HSE06-D3//r²SCAN+rVV10 predicts that EtOH adsorbed on amorphous Si3N4 with 4.3 NH2 and 4.3 NH per nm² (adsorbed as the whole molecule, 0.86 per square nanometre) (remark: not checked against measurements; one small patch, and a learned potential made the glass; the surface is metastable, as it has a lower form) has an adsorption energy (negative if bound) of -0.83 eV.
r²SCAN ΔSCF on r²SCAN+rVV10 geometries predicts that a Cl atom (bonded to Si, and to Ru of the surface; one of 2 alike) of intact adsorbed SiCl4 on bare (110) face of RuAl (1.00 nm⁻² coverage) (remark: not checked against measurements; at best metastable, as a reacted form is lower) has a core-level Cl 2p3/2 binding-energy shift (relative to Cl bonded to Si in gaseous SiCl4, after adding the adsorbate-free surface's work function) of -1.24 eV, an initial-state part of the Cl 2p3/2 shift (relative to Cl bonded to Si in gaseous SiCl4, after adding the adsorbate-free surface's work function) of 1.27 eV and a final-state (screening) part of the Cl 2p3/2 shift (relative to Cl bonded to Si in gaseous SiCl4, after adding the adsorbate-free surface's work function) of -2.51 eV.
PBE0-D3(BJ)//ωB97X-D3(BJ) predicts that the product complex of the gas-phase reaction Hf(CH3O)3Cp + Si(OH)(CH3)(OSiH3)2 → Hf(OSi(CH3)(OSiH3)2)(CH3O)2Cp + CH3OH (singlet; second reactant: a molecular model of a silanol beside a methyl; surface modeled: a low-k organosilicate) (remark: not checked against measurements) has an enthalpy at 298 K relative to the separated reactants of -75.7 kJ/mol.
HSE06 + transition-state theory with a kT/h prefactor predicts that near-interface oxygen vacancy in a-HfO₂/a-In₂O₃ (0.3 Å into the amorphous In2O3 from interface 2, total charge 0, reaction: the O vacancy + H2 → 2 H on its cations) (remark: one path at one site in one model; not checked against measurements) has a log10 of the zero-point-corrected reverse rate per second (at 125 °C) of 2.6 and a log10 of the zero-point-corrected reverse rate per second (at 400 °C) of 7.1.
r²SCAN + a Boltzmann size-effect model predicts that Al₆Re [Cmcm] ((010)-oriented single crystal, current direction [100], completely diffuse boundary scattering at the surfaces) (remark: not checked against measurements; its bulk resistivity comes from a calculation that missed its lab check) has a thin-film resistivity at 295 K (5 nm thick) of 169 μΩ cm, a thin-film resistivity at 295 K (10 nm thick) of 126 μΩ cm and a thin-film resistivity at 295 K (20 nm thick) of 104 μΩ cm.
HSE06 predicts that substitutional C_O in a TiN(111)/o-Hf₀.₅Zr₀.₅O₂/TiN(111) stack (site coordinated to 3 Ti and 1 Zr, 1.4 Å from the electrode's surface plane at interface 1, 6.3×10¹³ cm⁻²) (remark: one site in one model; the defect moves or rebonds away from this site; run without spin) has a number of Bader electrons that the electrode gains from the defect of -0.26 and a Bader charge of the C atom of -2.07 e.
binary-encounter-Bethe (BEB) theory on Hartree-Fock orbitals with an ωB97M-V threshold gives gaseous CHBrI (name: bromoiodomethyl radical) (remark: not checked against measurements) a total electron-impact ionization cross section at 70 eV of 11.2 Å², a total electron-impact ionization cross section at 100 eV of 10.4 Å², a total electron-impact ionization cross section at 200 eV of 7.75 Å², a total electron-impact ionization cross section at 500 eV of 4.32 Å² and a total electron-impact ionization cross section at 1000 eV of 2.57 Å².
RPBE//r²SCAN+rVV10 predicts that the reaction HF(g) → F(surface) + 1/2 H2(g) on initially clean Al(110) after adsorption of 2.2 F atoms per nm² (0.90 nm² slab cell) (remark: r2SCAN+rVV10 missed its lab check) has a mean reaction energy (from zero up to this coverage) of -1.43 eV.
optB88-vdW//rev-vdW-DF2 predicts that AlH(N(CH₃)₃)/CoAl(110) (Al/Co termination) (remark: the same calculation in rev-vdW-DF2 missed its lab check) has a formation energy (against Al(s), CH4(g), NH3(g) and H2(g)) of 0.06 eV.
PBE0-D3(BJ)//ωB97X-D3(BJ) predicts that gaseous RuFCl⁺ (quartet, cation of: chlorofluororuthenium) (remark: the doublet is spin-contaminated, so the true gap may differ much) has an electronic energy of the doublet relative to the quartet of 0.50 eV.
HSE06 predicts that the F_O–V_Si complex in α-quartz SiO₂ [P3₂21] (spin-1/2 center with charge -2 and roughly C1 symmetry) (remark: HSE06, which gave the structure, may spread the hole too far) has a net spin on all the F atoms of 0.00 electrons, a net spin on all the O atoms of 0.98 electrons and a net spin on all the Si atoms of 0.02 electrons.
binary-encounter-Bethe (BEB) theory on Hartree-Fock orbitals with an ωB97M-V threshold gives gaseous LaHCl2 (name: dichlorohydridolanthanum) (remark: not checked against measurements; Hartree-Fock's electronic state may differ from DFT's) a total electron-impact ionization cross section at 70 eV of 12.2 Å², a total electron-impact ionization cross section at 100 eV of 11.5 Å², a total electron-impact ionization cross section at 200 eV of 8.79 Å², a total electron-impact ionization cross section at 500 eV of 4.99 Å² and a total electron-impact ionization cross section at 1000 eV of 2.98 Å².
rev-vdW-DF2 predicts that RhCl(CO) on Rh(211) has a net Bader charge on the adsorbate of -0.45 e, a work function change on adsorption (one adsorbate per 1.07 nm²) of 0.25 eV and a highest harmonic wavenumber of the adsorbate of 1794 cm-1.
ωB97M-V//ωB97X-D3(BJ) predicts that the gas-phase dissociation FeCpH(CO)2 → FeCp(CO)2 + H (remark: not checked against measurements) has a bond dissociation energy at 0 K of 2.61 eV.
PBEsol at r²SCAN's lattice gives Si_C in 4H-SiC (4H polytype, charge 0, C3v symmetry, local vibrational mode: the highest of 2, mainly a stretch of Si-Si, in a phonon gap) (remark: its lab check passed, but had no case like this) a harmonic wavenumber of 659 cm-1.
RPBE//rev-vdW-DF2 gives the reaction CHNH2* → CHNH* + H* on Ru(10-11) (remark: not checked against measurements) a reaction energy (each species adsorbed separately) of -0.62 eV.